{"formula": "monoclinic Hf4CN3", "sg": "C2/m", "case": "neutral antisite nitrogen on the carbon sublattice, cell size N_atoms = 48", "xc": "DFT (r2SCAN)", "average outward breathing displacement of the defect's nearest neighbours [Å]": 0.020, "maximum change in position of a host atom [Å]": 0.027}
{"formula": "cubic TaMn4Ga", "sg": "F-43m", "case": "neutral gallium vacancy, cell size N_atoms = 24", "xc": "DFT (r2SCAN)", "average outward breathing displacement of the defect's nearest neighbours [Å]": -0.025, "maximum change in position of a host atom [Å]": 0.053}
{"formula": "KLuO2", "sg": "P63/mmc", "case": "neutral Lu vacancy, 32-atom cell", "xc": "DFT (PBEsol)", "average outward breathing displacement of the defect's nearest neighbours [Å]": 0.244, "maximum change in position of a host atom [Å]": 0.249}
{"formula": "TaCrGaC", "sg": "P-6m2", "case": "neutral Cr vacancy, 32-atom cell", "xc": "DFT (r2SCAN)", "average outward breathing displacement of the defect's nearest neighbours [Å]": 0.037, "maximum change in position of a host atom [Å]": 0.090}
{"formula": "trigonal In2GeSTe2", "sg": "P3m1", "case": "neutral indium vacancy (next to 3 S and 3 Te), cell size N_atoms = 24", "xc": "DFT (r2SCAN)", "average outward breathing displacement of the defect's nearest neighbours [Å]": 0.192, "maximum change in position of a host atom [Å]": 0.600}
{"formula": "rhombohedral Hf4TaC5", "sg": "R-3m", "case": "neutral antisite tantalum on the hafnium sublattice (site 1 of 2), cell size N_atoms = 30", "xc": "DFT (r2SCAN)", "average outward breathing displacement of the defect's nearest neighbours [Å]": -0.042, "maximum change in position of a host atom [Å]": 0.045}
{"formula": "hexagonal Zr3Nb2Ge3", "sg": "P6_3/mcm", "case": "neutral niobium vacancy, cell size N_atoms = 32", "xc": "DFT (r2SCAN)", "average outward breathing displacement of the defect's nearest neighbours [Å]": -0.020, "maximum change in position of a host atom [Å]": 0.057}
{"formula": "K2SrZn2S4", "sg": "C2/m", "case": "neutral K vacancy, 27-atom cell", "xc": "DFT (r2SCAN)", "average outward breathing displacement of the defect's nearest neighbours [Å]": -0.032, "maximum change in position of a host atom [Å]": 0.279}
{"formula": "trigonal Sr3Al2MoO9", "sg": "P-3m1", "case": "neutral antisite molybdenum on the aluminum sublattice, cell size N_atoms = 45", "xc": "DFT (r2SCAN)", "average outward breathing displacement of the defect's nearest neighbours [Å]": 0.022, "maximum change in position of a host atom [Å]": 0.115}
{"formula": "tetragonal La2MnRh3Sb4", "sg": "P-4m2", "case": "neutral antisite antimony on the rhodium sublattice (4-fold site), cell size N_atoms = 30", "xc": "DFT (PBEsol)", "average outward breathing displacement of the defect's nearest neighbours [Å]": 0.314, "maximum change in position of a host atom [Å]": 0.324}
{"formula": "monoclinic Ni4AuAgIn6", "sg": "P2/m", "case": "neutral nickel vacancy (site 2 of 4), cell size N_atoms = 36", "xc": "DFT (r2SCAN)", "average outward breathing displacement of the defect's nearest neighbours [Å]": 0.014, "maximum change in position of a host atom [Å]": 0.100}
{"formula": "Zr2Co2Al", "sg": "P4/mbm", "case": "neutral Al-on-Zr antisite, 30-atom cell", "xc": "DFT (r2SCAN)", "average outward breathing displacement of the defect's nearest neighbours [Å]": -0.116, "maximum change in position of a host atom [Å]": 0.202}
{"formula": "orthorhombic Cd4Hg2S5Te", "sg": "C222", "case": "neutral antisite sulfur on the mercury sublattice, cell size N_atoms = 24", "xc": "DFT (r2SCAN)", "average outward breathing displacement of the defect's nearest neighbours [Å]": 0.048, "maximum change in position of a host atom [Å]": 0.909}
{"formula": "La4Pt3Zn", "sg": "Pmm2", "case": "neutral Pt vacancy (site 1 of 3), 32-atom cell", "xc": "DFT (r2SCAN)", "average outward breathing displacement of the defect's nearest neighbours [Å]": 0.046, "maximum change in position of a host atom [Å]": 0.107}
{"formula": "Bi2InSb3Te9", "sg": "P3m1", "case": "neutral Te vacancy (site 4 of 9), 45-atom cell", "xc": "r²SCAN+D3(BJ)", "average outward breathing displacement of the defect's nearest neighbours [Å]": -0.151, "maximum change in position of a host atom [Å]": 0.442}
{"formula": "monoclinic Ti3VO6", "sg": "Pm", "case": "neutral oxygen vacancy (site 6 of 6), cell size N_atoms = 30", "xc": "DFT (PBEsol)", "average outward breathing displacement of the defect's nearest neighbours [Å]": 0.064, "maximum change in position of a host atom [Å]": 0.137}
{"formula": "monoclinic GaAl4B3P8", "sg": "Cm", "case": "neutral phosphorus vacancy (site 1 of 6), cell size N_atoms = 32", "xc": "DFT (r2SCAN)", "remark": "doubtful: the result may have an error that comes from the set-up or the analysis", "average outward breathing displacement of the defect's nearest neighbours [Å]": 0.431}
{"formula": "trigonal Nb2MoCN2", "sg": "P3m1", "case": "neutral carbon vacancy, cell size N_atoms = 24", "xc": "DFT (r2SCAN)", "average outward breathing displacement of the defect's nearest neighbours [Å]": 0.011, "maximum change in position of a host atom [Å]": 0.048}
{"formula": "tetragonal Ti4Pd5Zn", "sg": "P4/mmm", "case": "neutral titanium vacancy (site 2 of 2), cell size N_atoms = 40", "xc": "DFT (r2SCAN)", "average outward breathing displacement of the defect's nearest neighbours [Å]": -0.054, "maximum change in position of a host atom [Å]": 0.129}
{"formula": "monoclinic Hf2Zr2VS10", "sg": "C2/m", "case": "neutral antisite hafnium on the zirconium sublattice, cell size N_atoms = 30", "xc": "rVV10", "average outward breathing displacement of the defect's nearest neighbours [Å]": -0.020, "maximum change in position of a host atom [Å]": 0.184}
{"formula": "Hf3Zr3CN3", "sg": "Cm", "case": "neutral N vacancy (site 1 of 3), 30-atom cell", "xc": "DFT (r2SCAN)", "average outward breathing displacement of the defect's nearest neighbours [Å]": 0.057, "maximum change in position of a host atom [Å]": 0.082}
{"formula": "Sc3ZnN", "sg": "Imma", "case": "neutral Zn-on-N antisite, 30-atom cell", "xc": "DFT (r2SCAN)", "average outward breathing displacement of the defect's nearest neighbours [Å]": 0.232, "maximum change in position of a host atom [Å]": 0.430}
{"formula": "tetragonal HfRuNiSi2", "sg": "I-4m2", "case": "neutral antisite nickel on the hafnium sublattice, cell size N_atoms = 25", "xc": "DFT (r2SCAN)", "average outward breathing displacement of the defect's nearest neighbours [Å]": 0.006, "maximum change in position of a host atom [Å]": 0.089}
{"formula": "triclinic In2GaAl3Sb6", "sg": "P1", "case": "neutral antimony vacancy (site 1 of 3), cell size N_atoms = 36", "xc": "DFT (r2SCAN)", "average outward breathing displacement of the defect's nearest neighbours [Å]": -0.329, "maximum change in position of a host atom [Å]": 1.099}